Simulation summary

magnesia, niobium substituting for magnesium (Nb_Mg), neutral, 3 unpaired electrons, 1e20 defects/cm³ | PBEsol (partly with r²SCAN force constants) + T-matrix and Boltzmann transport (remark: the same calculation in r2SCAN missed its lab check; leaves out scattering by the defect's spin or reorientation) | average phonon-defect scattering rate at 2 THz due to the mass difference only 1.1 ns⁻¹ | average phonon-defect scattering rate at 3 THz due to the mass difference only 11 ns⁻¹ | average phonon-defect scattering rate at 4 THz due to the mass difference only 120 ns⁻¹ | average phonon-defect scattering rate at 6 THz due to the mass difference only 92 ns⁻¹ | average phonon-defect scattering rate at 8 THz due to the mass difference only 28 ns⁻¹ | average phonon-defect scattering rate at 12 THz due to the mass difference only 19 ns⁻¹
aluminium antimonide, tin substituting for aluminum (Sn_Al), charge +1, no free-carrier scattering, 1e20 defects/cm³ | HSE06 (partly with r²SCAN force constants) + T-matrix and Boltzmann transport (remark: the same calculation in r2SCAN missed its lab check on dopants that give free carriers) | average phonon-defect scattering rate at 0.5 THz due to the mass difference only 0.038 ns⁻¹ | average phonon-defect scattering rate at 1 THz due to the mass difference only 1.0 ns⁻¹ | average phonon-defect scattering rate at 1.5 THz due to the mass difference only 20 ns⁻¹ | average phonon-defect scattering rate at 2 THz due to the mass difference only 36 ns⁻¹ | average phonon-defect scattering rate at 3 THz due to the mass difference only 17 ns⁻¹
4H-carborundum (P63mc, No. 186), phosphorus substituting for silicon (P_Si), 4H polytype, quasi-cubic (k) Si site, charge +1, no free-carrier scattering, 1e20 defects/cm³ | r²SCAN + T-matrix and Boltzmann transport (remark: this method missed its lab check on dopants that give free carriers) | average phonon-defect scattering rate at 2 THz due to the mass difference only 0.00076 ns⁻¹ | average phonon-defect scattering rate at 3 THz due to the mass difference only 0.0041 ns⁻¹ | average phonon-defect scattering rate at 4 THz due to the mass difference only 0.014 ns⁻¹ | average phonon-defect scattering rate at 6 THz due to the mass difference only 0.092 ns⁻¹ | average phonon-defect scattering rate at 8 THz due to the mass difference only 0.63 ns⁻¹ | average phonon-defect scattering rate at 12 THz due to the mass difference only 2.0 ns⁻¹
zinc(II) oxide, phosphorus substituting for zinc (P_Zn), charge +3, no free-carrier scattering, 1e20 defects/cm³ | HSE06 (partly with r²SCAN force constants) + T-matrix and Boltzmann transport (remark: the same calculation in r2SCAN missed its lab check on dopants that give free carriers; the longest shear waves are probably too slow) | average phonon-defect scattering rate at 0.5 THz due to the mass difference only 0.0030 ns⁻¹ | average phonon-defect scattering rate at 1 THz due to the mass difference only 0.043 ns⁻¹
bixbyite indium sesquioxide, scandium substituting for indium (Sc_In), C2-symmetric In site, neutral, 1e20 defects/cm³ | HSE06 (partly with r²SCAN force constants) + T-matrix and Boltzmann transport (remark: the same calculation in r2SCAN missed its lab check) | average phonon-defect scattering rate at 0.5 THz due to the mass difference only 0.0053 ns⁻¹ | average phonon-defect scattering rate at 1 THz due to the mass difference only 0.081 ns⁻¹ | average phonon-defect scattering rate at 1.5 THz due to the mass difference only 0.40 ns⁻¹ | average phonon-defect scattering rate at 2 THz due to the mass difference only 1.2 ns⁻¹ | average phonon-defect scattering rate at 3 THz due to the mass difference only 6.6 ns⁻¹ | average phonon-defect scattering rate at 4 THz due to the mass difference only 26 ns⁻¹
aluminium nitride, hydrogen substituting for nitrogen (H_N), neutral, H relaxed off the site, like an interstitial beside a vacancy, 1e20 defects/cm³ | HSE06 (partly with r²SCAN force constants) + T-matrix and Boltzmann transport (remark: the same calculation in r2SCAN missed its lab check) | average phonon-defect scattering rate at 2 THz due to the mass difference only 0.025 ns⁻¹ | average phonon-defect scattering rate at 3 THz due to the mass difference only 0.12 ns⁻¹ | average phonon-defect scattering rate at 4 THz due to the mass difference only 0.35 ns⁻¹ | average phonon-defect scattering rate at 6 THz due to the mass difference only 1.6 ns⁻¹ | average phonon-defect scattering rate at 8 THz due to the mass difference only 7.4 ns⁻¹ | average phonon-defect scattering rate at 12 THz due to the mass difference only 5.7 ns⁻¹
zinc-blende InP (F-43m), C on P's site, charge -1, no free-carrier scattering, 1e20 defects/cm³ | PBEsol (partly with r²SCAN force constants) + T-matrix and Boltzmann transport (remark: the same calculation in r2SCAN missed its lab check on dopants that give free carriers) | average phonon-defect scattering rate at 0.5 THz due to the mass difference only 0.0016 ns⁻¹ | average phonon-defect scattering rate at 1 THz due to the mass difference only 0.033 ns⁻¹ | average phonon-defect scattering rate at 1.5 THz due to the mass difference only 0.33 ns⁻¹ | average phonon-defect scattering rate at 2 THz due to the mass difference only 1.3 ns⁻¹ | average phonon-defect scattering rate at 3 THz due to the mass difference only 0.19 ns⁻¹
monoclinic hafnium dioxide, scandium substituting for hafnium (Sc_Hf), charge -1, no free-carrier scattering, 1e20 defects/cm³ | r²SCAN + T-matrix and Boltzmann transport (remark: this method missed its lab check on dopants that give free carriers; the host's anharmonic force constants fit less well than usual) | average phonon-defect scattering rate at 1.5 THz due to the mass difference only 0.59 ns⁻¹ | average phonon-defect scattering rate at 2 THz due to the mass difference only 1.8 ns⁻¹ | average phonon-defect scattering rate at 3 THz due to the mass difference only 11 ns⁻¹ | average phonon-defect scattering rate at 4 THz due to the mass difference only 35 ns⁻¹ | average phonon-defect scattering rate at 6 THz due to the mass difference only 49 ns⁻¹ | average phonon-defect scattering rate at 8 THz due to the mass difference only 25 ns⁻¹
monoclinic gallia, yttrium substituting for gallium (Y_Ga), octahedral Ga site, neutral, 1e20 defects/cm³ | PBEsol (partly with r²SCAN force constants) + T-matrix and Boltzmann transport (remark: the same calculation in r2SCAN missed its lab check; the longest shear waves are probably too slow) | average phonon-defect scattering rate at 1 THz due to the mass difference only 0.0073 ns⁻¹
monoclinic ZrO2 (P21/c), C on Zr's site, neutral, C relaxed off the site, like an interstitial beside a vacancy, 1e20 defects/cm³ | PBEsol (partly with r²SCAN force constants) + T-matrix and Boltzmann transport (remark: the same calculation in r2SCAN missed its lab check; the host's anharmonic force constants fit less well than usual) | average phonon-defect scattering rate at 1.5 THz due to the mass difference only 0.35 ns⁻¹ | average phonon-defect scattering rate at 2 THz due to the mass difference only 1.0 ns⁻¹ | average phonon-defect scattering rate at 3 THz due to the mass difference only 5.6 ns⁻¹ | average phonon-defect scattering rate at 4 THz due to the mass difference only 15 ns⁻¹ | average phonon-defect scattering rate at 6 THz due to the mass difference only 62 ns⁻¹ | average phonon-defect scattering rate at 8 THz due to the mass difference only 61 ns⁻¹
alpha-aluminium oxide, silver substituting for aluminum (Ag_Al), charge -2, Ag relaxed off the site, no free-carrier scattering, 1e20 defects/cm³ | r²SCAN + T-matrix and Boltzmann transport (remark: this method missed its lab check on dopants that give free carriers) | average phonon-defect scattering rate at 2 THz due to the mass difference only 0.83 ns⁻¹ | average phonon-defect scattering rate at 3 THz due to the mass difference only 6.9 ns⁻¹ | average phonon-defect scattering rate at 4 THz due to the mass difference only 53 ns⁻¹ | average phonon-defect scattering rate at 6 THz due to the mass difference only 180 ns⁻¹ | average phonon-defect scattering rate at 8 THz due to the mass difference only 81 ns⁻¹ | average phonon-defect scattering rate at 12 THz due to the mass difference only 42 ns⁻¹
diamond (carbon), substitutional vanadium impurity, charge -1, 2 unpaired electrons, no free-carrier scattering, 1e20 defects/cm³ | HSE06 (partly with r²SCAN force constants) + T-matrix and Boltzmann transport (remark: the same calculation in r2SCAN missed its lab check on dopants that give free carriers; leaves out scattering by the defect's spin or reorientation; from a small supercell, whose images affect the defect strongly) | average phonon-defect scattering rate at 4 THz due to the mass difference only 0.51 ns⁻¹ | average phonon-defect scattering rate at 6 THz due to the mass difference only 3.6 ns⁻¹ | average phonon-defect scattering rate at 8 THz due to the mass difference only 20 ns⁻¹ | average phonon-defect scattering rate at 12 THz due to the mass difference only 340 ns⁻¹ | average phonon-defect scattering rate at 16 THz due to the mass difference only 100 ns⁻¹ | average phonon-defect scattering rate at 24 THz due to the mass difference only 73 ns⁻¹
germanium, substitutional selenium impurity (Se_Ge), charge +1, 1 unpaired electron, no free-carrier scattering, 1e20 defects/cm³ | r²SCAN + T-matrix and Boltzmann transport (remark: this method missed its lab check on dopants that give free carriers; leaves out scattering by the defect's spin or reorientation; sensitive to a small gap between the defect's levels) | average phonon-defect scattering rate at 0.5 THz due to the mass difference only 8.4e-05 ns⁻¹ | average phonon-defect scattering rate at 1 THz due to the mass difference only 0.0015 ns⁻¹ | average phonon-defect scattering rate at 1.5 THz due to the mass difference only 0.011 ns⁻¹ | average phonon-defect scattering rate at 2 THz due to the mass difference only 0.097 ns⁻¹ | average phonon-defect scattering rate at 3 THz due to the mass difference only 0.25 ns⁻¹ | average phonon-defect scattering rate at 4 THz due to the mass difference only 0.10 ns⁻¹
gallium(III) arsenide, antimony substituting for arsenic (Sb_As), neutral, 1e20 defects/cm³ | r²SCAN + T-matrix and Boltzmann transport (remark: this method missed its lab check) | average phonon-defect scattering rate at 0.5 THz due to the mass difference only 0.0051 ns⁻¹ | average phonon-defect scattering rate at 1 THz due to the mass difference only 0.10 ns⁻¹ | average phonon-defect scattering rate at 1.5 THz due to the mass difference only 0.95 ns⁻¹ | average phonon-defect scattering rate at 2 THz due to the mass difference only 7.8 ns⁻¹ | average phonon-defect scattering rate at 3 THz due to the mass difference only 5.3 ns⁻¹ | average phonon-defect scattering rate at 4 THz due to the mass difference only 2.8 ns⁻¹
zinc-blende InAs (F-43m), Te on As's site, charge +1, no free-carrier scattering, 1e20 defects/cm³ | HSE06 (partly with r²SCAN force constants) + T-matrix and Boltzmann transport (remark: the same calculation in r2SCAN missed its lab check on dopants that give free carriers) | average phonon-defect scattering rate at 0.5 THz due to the mass difference only 0.012 ns⁻¹ | average phonon-defect scattering rate at 1 THz due to the mass difference only 0.35 ns⁻¹ | average phonon-defect scattering rate at 1.5 THz due to the mass difference only 5.5 ns⁻¹ | average phonon-defect scattering rate at 2 THz due to the mass difference only 3.1 ns⁻¹
zinc-blende GeSi (F-43m), Se on Ge's site, ordered model, charge +2, no free-carrier scattering, 1e20 defects/cm³ | HSE06 (partly with r²SCAN force constants) + T-matrix and Boltzmann transport (remark: the same calculation in r2SCAN missed its lab check on dopants that give free carriers; from a small supercell, whose images affect the defect strongly; the real, disordered material conducts heat much less well) | average phonon-defect scattering rate at 0.5 THz due to the mass difference only 7.2e-05 ns⁻¹ | average phonon-defect scattering rate at 1 THz due to the mass difference only 0.0013 ns⁻¹ | average phonon-defect scattering rate at 1.5 THz due to the mass difference only 0.0077 ns⁻¹ | average phonon-defect scattering rate at 2 THz due to the mass difference only 0.035 ns⁻¹ | average phonon-defect scattering rate at 3 THz due to the mass difference only 0.58 ns⁻¹ | average phonon-defect scattering rate at 4 THz due to the mass difference only 0.71 ns⁻¹